Compound, Functional, E_f [eV atom⁻¹]
hexagonal rhenium diboride, rev-vdW-DF2, -0.43